First-principles data

GaBP₂ (P3m1, No. 156), +2% uniaxial strain along [0001]
functional: DFT-PBE
mean transverse strain: -0.255 %

h-magnesia (P6₃/mmc, No. 194), +2.25% uniaxial strain along [0001]
functional: DFT-PBE
mean transverse strain: -0.547 %

Ga₄TeSeS₂ (P3m1, No. 156), -2% uniaxial strain along [1-100]
functional: PBE+D3(BJ)
mean transverse strain: 0.519 %

Ni₂CoSi₆ (P3̄m1, No. 164), -1.2% uniaxial strain along [0001]
functional: DFT-PBEsol
mean transverse strain: 0.260 %

Cu₄Ni₂Pt (R3m, No. 160), -1% uniaxial strain along [0001]
functional: DFT-PBE
mean transverse strain: 0.248 %

PbSiGe2 (R3m), +0.8% uniaxial strain along [0001]
functional: DFT-PBE
mean transverse strain: -0.160 %

molybdenum mononitride (P6₃/mmc, No. 194), -4.5% uniaxial strain along [0001]
functional: DFT-PBE
mean transverse strain: 1.334 %

ordered Cd₀.₂Hg₀.₈S (I4̄m2, No. 119), +1.5% uniaxial strain along [110]
functional: DFT-PBE
mean transverse strain: -0.632 %

AlScYN₃ (P3m1, No. 156), +0.8% uniaxial strain along [1-100]
functional: DFT-PBE
mean transverse strain: -0.212 %

Be12Pt (I4/mmm), +2.25% uniaxial strain along [001]
functional: DFT-PBE
mean transverse strain: -0.212 %

MoTiTe₄ (P6̄m2, No. 187), +1% uniaxial strain along [1-100]
functional: rev-vdW-DF2
mean transverse strain: -0.265 %

AlIn₃P₂Sb₂ (R3m, No. 160), -0.5% uniaxial strain along [11-20]
functional: DFT-PBEsol
mean transverse strain: 0.179 %

ordered In₀.₇₅Ga₀.₂₅P (P3m1, No. 156), -1% uniaxial strain along [1-100]
functional: DFT-r2SCAN
mean transverse strain: 0.251 %

ordered CuCl₀.₇₅Br₀.₂₅ (P3m1, No. 156), -1.2% uniaxial strain along [1-100]
functional: DFT-PBEsol
remark: doubtful
mean transverse strain: 0.507 %

gallium(II) sulfide (R3m, No. 160), +1.2% uniaxial strain along [0001]
functional: PBE+D3(BJ)
mean transverse strain: -0.080 %

NiCoSi₄ (R3̄m, No. 166), -0.75% uniaxial strain along [11-20]
functional: DFT-PBE
mean transverse strain: 0.223 %

BaMoS4 (I41/a), -3% uniaxial strain along [001]
functional: DFT-r2SCAN
mean transverse strain: 1.069 %

AlTi₅I₂ (I4/mmm, No. 139), -2% uniaxial strain along [001]
functional: PBE+D3(BJ)
mean transverse strain: 0.324 %

layered hexagonal aluminum nitride, -1.2% uniaxial strain along [0001]
functional: DFT-PBE
mean transverse strain: 0.306 %

PtMnTe₂ (P3̄m1, No. 164), -1.5% uniaxial strain along [11-20]
functional: DFT-PBE
mean transverse strain: 1.209 %

InGaAl2O6 (R3), -0.8% uniaxial strain along [0001]
functional: DFT-PBE
mean transverse strain: 0.163 %

SnPb2S3 (I4/mmm), +1.5% uniaxial strain along [001]
functional: DFT-PBE
mean transverse strain: -0.165 %

MgAlCH (P4/mmm, No. 123), -0.75% uniaxial strain along [110]
functional: DFT-PBEsol
mean transverse strain: 0.234 %

CoPtOSe (R3m, No. 160), +1.5% uniaxial strain along [1-100]
functional: DFT-PBE
mean transverse strain: -0.427 %

ordered W₀.₂₅Mo₀.₇₅Se₂ (P6̄m2, No. 187), -0.5% uniaxial strain along [1-100]
functional: PBE+D3(BJ)
mean transverse strain: 0.091 %

Al₃AuCo (P3m1, No. 156), -2% uniaxial strain along [0001]
functional: DFT (LDA)
mean transverse strain: 0.491 %

Hg₃Cu₆As₄S₁₂ (R3, No. 146), -3% uniaxial strain along [0001]
functional: DFT-PBEsol
mean transverse strain: 0.859 %

ordered Mg₀.₅Zn₀.₅O (P3m1, No. 156), +0.8% uniaxial strain along [0001]
functional: DFT-PBE
mean transverse strain: -0.240 %

SnTiBa₂O₆ (P4/mmm, No. 123), +1% uniaxial strain along [001]
functional: DFT-PBE
mean transverse strain: -0.250 %

PtCo₃Si₄ (R3, No. 146), +2% uniaxial strain along [0001]
functional: DFT-PBE
mean transverse strain: -0.635 %

GaInCu₂Te₄ (I4̄, No. 82), +1.5% uniaxial strain along [001]
functional: DFT-PBEsol
mean transverse strain: -0.542 %

Ir₆LaLuB₄ (P6/mmm, No. 191), +3% uniaxial strain along [0001]
functional: DFT-PBE
mean transverse strain: -0.780 %